DFT results

* interstitial H2 in low-density a-InGaZnO4 (5.24 g/cm³), mean over sites next to voids: HSE06 + transition-state theory with r²SCAN prefactors (remark: a learned potential made the glass; not checked against measurements) log10(Γ/s⁻¹) for H2 site-to-site hopping via the lowest barrier, q = 0, T = 100 °C -2.0, log10(Γ/s⁻¹) for H2 site-to-site hopping via the lowest barrier, q = 0, T = 250 °C 1.9, log10(Γ/s⁻¹) for H2 site-to-site hopping via the lowest barrier, q = 0, T = 400 °C 4.0